DFT results

vdW-DF-C09 predicts that MnFe2Ni5 (Cmmm) (remark: doubtful: it includes the strain energy of another functional's geometry) has a formation energy per atom of -0.02 eV atom⁻¹.
GFN1-xTB (tight binding) predicts that Ge8SiC7 (#156) (+0.8% isotropic strain within the (0001) plane) (remark: doubtful: it relaxed to a cell whose proportions differ from the given one's by over 8%) has a mean density of states in a window of roughly ±0.4 eV centred on EF of 0.254 states/eV per atom, a strain energy per atom of 1.705 meV per atom and a mean in-plane stress (negative in compression) of 2.476 GPa.
rVV10 gives AlB5N4P2 (#187) a hole effective mass mh* harmonically averaged over directions of 0.320 m0.
BEEF-vdW predicts that HoSeH (#187) (remark: not the ground state) has a magnetization M of 1.29 μB/atom.
rMGGAC gives 1T-vanadium diselenide (P = 1.5 GPa) a mean density of states in a window of roughly ±0.2 eV centred on EF of 0.515 states/eV per atom, an average Fermi velocity of 1.290 10⁵ m/s, a DOS spin polarization near EF of 87.86 % and a maximum local spin moment of 1.332 μ_B.
r2SCAN predicts that HgCdTe2 (P-4m2) has a B0 of 40 GPa.
PBEsol gives the nickel gallium germanide Ni9GaGe2 (#123) a mean density of states in a window of roughly ±0.4 eV centred on EF of 0.907 states/eV per atom, a DOS spin polarization near EF of -5.84 % and a maximum local spin moment of 0.081 μ_B.
MACE-MPA-0+D3(BJ) (machine-learned potential) gives ordered Hg0.5Zn0.5Se0.5Te0.5 (#5) (67% unlike-species pairs, P1 ordering) a cell volume per atom of 28.8 Å^3/atom.
r2SCAN gives Cd3Zn2Se3Te2 (Cm) (-2.25% uniaxial strain along [100]) a longest Se–X distance (X = first-shell neighbor) of 2.683 Å and an average lateral strain of 0.724 %.
LDA gives rock-salt YAs (Fm-3m) a B0 of 91 GPa.
rev-vdW-DF2+U gives the gadolinium bismuth oxide Gd2BiO2 (#139) (+2% isotropic strain within the (001) plane) a magnetization M of 2.80 μB/atom.
PET-OMat-S (machine-learned potential) gives the W-Co-Ni compound WCoNi6 (#69) a B0 of 213 GPa.
G0W0+BSE predicts that CClN (#59) has a binding energy Eb of the lowest-energy direct exciton of 3.717 eV, an energy of the first bright exciton of 6.865 eV and a refractive index n at 589 nm with electron-hole interaction of 1.578.
HISS gives MgCdRh8Zn4Si2 (I4/mmm) a cell volume per atom of 13.4 Å^3/atom.
DD-r2SCANH gives rutile SnO2 (P42/mnm) (+1.5% shear strain between [110] and [001]) a computed band gap Eg of 3.85 eV. Experiment gives SnO2 (P42/mnm) a band gap of 3.5 eV (n-type electrode).
r2SCAN predicts that ordered Ga0.625Al0.375As (#160) (-1% strain applied along the [11-20] axis) has a cell volume per atom of 22.7 Å^3/atom.